Computed values

Calculations on Rb$_{2}$NbOBr$_{5}$ (space group I4mm) with DFT (r2SCAN) yield a volume of 32.6 Å³ per atom.
With r²SCAN+rVV10, we obtain for Na$_{2}$CuInBr$_{6}$ (space group R3) a density of 4.19 g/cm³, an energy above competing phases of 33 meV/atom and a cohesive energy of 2.95 eV/atom.
Calculations on D019 MoCo$_{3}$ with DFT (r2SCAN) yield a net moment of 0.00 μB per atom.
Calculations on KSnBr$_{3}$ (space group P2$_{1}$3) with DFT (r2SCAN) yield a volume of 39.9 Å³ per atom.
Calculations on U$_{2}$TaC$_{3}$ (space group P$\bar{3}$m1) (element: C, temperature: 1600, vacancies: 2) with PET-OMat, by classical dynamics (remark: an upper limit) yield a log10 of C's tracer diffusion coefficient (or its upper limit) at 1600 K with 2% of its sites empty, in dynamics under a universal potential of -8.16 cm²/s.
With r²SCAN+U, we obtain for Fe$_{5}$V$_{3}$O$_{12}$ (space group R3) a volume of 10.2 Å³ per atom.
With DFT (r2SCAN), we obtain for RbBiF$_{6}$ (space group R$\bar{3}$) an electronic permittivity by r2SCAN of 2.22.
Calculations on VW$_{4}$C$_{5}$ (space group R$\bar{3}$m) with DFT (r2SCAN) yield a largest atomic moment of 0.63 μB, a magnetisation of 0.00 T, a size of the spin polarisation at Fermi level of 0.0 % and a lead of parallel spins over the best other order of -1 meV per magnetic atom.
Calculations on SnS$_{8}$ (space group I$\bar{4}$) with DFT (PBE) yield a volume of 35.9 Å³ per atom.
With hybrid DFT (HSE06), we obtain for FeSnS3 (space group Cc) a calculated least direct gap of 1.07 eV.
With DFT (PBE), we obtain for KAu (space group F$\bar{4}$3m) a density of 3.54 g/cm³, an energy above competing phases of 152 meV/atom and a cohesive energy of 2.10 eV/atom.
Calculations on LiLu$_{5}$Se$_{8}$ (space group P$\bar{1}$) with r²SCAN+rVV10 yield a volume of 25.2 Å³ per atom.
Calculations on KNaCo$_{4}$As$_{4}$ (space group P4/mmm) with DFT (r2SCAN) yield a density of 5.52 g/cm³, a cohesive energy of 3.57 eV/atom and a states at Fermi level of 0.361 per eV per atom.
Calculations on TcO(SeO3) (space group P21/m) with r²SCAN+rVV10 yield a largest atomic moment of 1.57 μB, a magnetisation of 0.00 T and a lead of parallel spins over the best other order of -73 meV per magnetic atom.
Calculations on SrV$_{2}$O$_{6}$ (space group C2/m) (non-spin-polarized) with r²SCAN+rVV10 yield a calculated band gap of 0.93 eV.
Calculations on GdMgPd2 (space group Fm-3m) with DFT (PBE) yield a bulk modulus of 85 GPa.